{"formula": "3C-carborundum", "case": "point defect P_Si, 3C polytype, +1 charge state, Td symmetry", "xc": "HSE06 at r2SCAN's lattice", "average P–C bond length over 4 bonds to the defect P [Å]": 1.821}